Calculated properties

When Ni₂Cu₃ [C2/m] (biaxially strained by -4.5% in the (001) plane, cell otherwise fixed) is calculated with GGA-PBEsol (remark: doubtful: the average over energy may be far from the value at the Fermi level itself, and can even change the other way), the density of states within about 0.2 eV of the Fermi level is 0.685 states/eV per atom.
We ran HSE06@PBE on SnSi₅C₆ [P3m1] (ε_[112̄0] = -1.5%, uniaxial) and found that its calculated band gap is 1.4 eV.
When ReAsF [P-6m2] is calculated with PBE+D3(BJ), the lattice constant a is 2.826 Å, the lattice constant c is 12.72 Å, the density is 10.57 g/cm³, the mean distance to the nearest neighbour is 2.482 Å, the shortest distance from F to its first shell of neighbours is 2.377 Å and the longest distance from F to its first shell of neighbours is 2.377 Å.
When SnSSe [C2/m] (ε_[010] = -2%, uniaxial) is calculated with PBE+D3(BJ), the energy relative to the unstrained cell is 3.340 meV/atom and the uniaxial stress, positive in tension is -2.177 GPa.
When a 2D sheet of ordered GaTe₀.₅Se₀.₂₅S₀.₂₅ (uniaxially strained by +2% along a shortest lattice vector, transverse dimensions unchanged) is calculated with LDA, the electron affinity is 4.2 eV.
When RbCuCoF₅ [Imma] is calculated with PBE+U, the calculated gap between filled and empty bands at the mesh's k-points, which can be wider than the band gap (0 if under 0.1 eV) is 0.64 eV.
We ran MACE-MPA-0 (machine-learned potential) on ScSi₂NbO₈ [I4̄m2] and found that its energy of formation is -3.0 eV per atom.
We ran rVV10 on CrBr₂ [P4₂/mnm] (pressure: 3 GPa) and found that its net moment is 1.3 μB per atom.